triclinic C₁₂H₄₄Cl₆N₆O₄ (P-1)
functional: r2SCAN+rVV10
effective electron mass at 17° to the [1−10] direction: 1.1 m_e
effective electron mass at 8° to the [110] direction: 1.2 m_e
electron effective mass in a direction tilted 17 degrees from the perpendicular to the ab plane: 3.9 m_e

orthorhombic Ga₆Fe₆Ca (Immm)
functional: r²SCAN
main component Vzz of the EFG tensor at Ca: -0.27 ×10²¹ V/m²
ηQ(Ca): 0.95
magnitude of the Ca quadrupole coupling constant: 0.263 MHz
highest ν_NQR(Ca): 0.051 MHz

monoclinic Ti₃Cs₄S₁₄ (C2/c)
functional: r2SCAN+rVV10
average net Bader charge per Cs atom: 0.83 e
average net Bader charge per Ti atom: 1.79 e
average net Bader charge per S atom: -0.62 e

rhombohedral InAu₂RhBa₆ (R3)
functional: r²SCAN
In 5s PDOS per atom integrated over occupied states: 1.7
occupied In 5s band centre relative to EF: -5.08 eV
In 5p PDOS per atom integrated over occupied states: 3.0
occupied In 5p band centre relative to EF: -1.04 eV

Ba2Sn3Ge (Pmm2)
functional: r²SCAN
mean atomic volume: 34.5 Å^3/atom

monoclinic Hg₃TeSe₂ (Cc)
functional: r2SCAN+rVV10
N(EF): 0.006 per eV per atom

monoclinic IrSnSe₃ (P2₁/m)
functional: r2SCAN+rVV10
occupied Se 4p band centre relative to EF: -3.60 eV

K2HgF4 (Fdd2)
functional: r2SCAN shifted to the HSE06 gap
refractive index along the a axis at 589 nm: 1.62
refractive index nb at 589 nm: 1.60
RI at 589 nm (along c): 1.57